Simulation summary

compound	space group	method	remark	result
P4$_2$/mnm SnO$_2$(100) covered by R$\bar{3}$m Ba$_2$NF(10$\bar{1}$4)	-	r2SCAN+rVV10	-	work of separation 1.03 J/m²; shortest distance across 2.69 Å; interface dipole -3.38 eV
R-3m TlBiTe2(0001) on R-3c Al2O3(0001)	-	r2SCAN+rVV10	-	work of separation 0.720 J/m²; shortest distance across 2.54 Å; interface dipole -1.13 eV
Pm$\bar{3}$m NiAl(110) covered by I4$_1$/amd Sn(100)	-	r2SCAN+rVV10	-	work of separation 1.57 J/m²; shortest distance across 2.55 Å; contact potential -0.683 eV
P21/m Ta2Se3(10-1) on Cmcm InVO4(001)	-	r2SCAN+rVV10	this method failed a lab check: work of separation	work of separation 0.797 J/m²
R$\bar{3}$m LaCuO$_2$(01$\bar{1}$2) covered by Pm$\bar{3}$m CuAu$_3$(100)	-	r2SCAN+rVV10	this method failed a lab check: work of separation	work of separation 1.35 J/m²
Fm-3m Au(111) on I41/a SrZnF4(101)	-	r2SCAN+rVV10	this method failed a lab check: work of separation	work of separation 0.573 J/m²
Fm-3m Au(111) on P-31m SrSb2O6(10-11)	-	r2SCAN+rVV10	this method failed a lab check: work of separation	work of separation 0.892 J/m²
F-doped Ag at 450 K	-	r2SCAN meta-GGA	-	free energy of segregation to grain boundaries -0.745 eV; segregation energy at the deepest site -0.945 eV; volume added per dissolved atom -2.34 Å³
CaAgTl	P$\bar{6}$m2, no. 187	r2SCAN meta-GGA	-	volume 25.1 Å³/atom
TbAl$_2$Ge$_2$(0001)	P$\bar{3}$m1, no. 164	r2SCAN meta-GGA	-	work function 4.14 eV
P4$_2$/mnm SnO$_2$(110) with a P4$_2$/mbc PdSe(110) overlayer	-	r2SCAN+rVV10 with HSE06 band edges	-	valence offset (film less substrate) 2.39 eV; conduction offset (film less substrate) 0.447 eV
Pn$\bar{3}$m Cu$_2$O(111) covered by P6$_3$/mmc K$_3$As(0001)	-	r2SCAN+rVV10	-	work of separation 1.28 J/m²; shortest distance across 2.41 Å; interface dipole -3.11 eV
R3c BaB$_2$O$_4$(11$\bar{2}$0) covered by Fm$\bar{3}$m HoAs(100)	-	r2SCAN+rVV10	-	shortest distance across 2.16 Å; interface dipole 2.05 eV
vertical PtSe$_2$/PtTe$_2$ heterostructure of monolayers	-	r2SCAN+rVV10	-	binding energy 15.4 meV/Å²; spacing 3.52 Å; interface dipole 0.187 eV
I41md TaAs(001) on Pm-3n V3Si(100), fit 2	-	r2SCAN+rVV10	-	work of separation 2.43 J/m²; shortest distance across 2.42 Å; contact potential -0.0426 eV
F$\bar{4}$3m CdSe(110) covered by P4$_2$/mnm TiO$_2$(110)	-	r2SCAN+rVV10	-	work of separation 0.279 J/m²; shortest distance across 2.48 Å; interface dipole -0.492 eV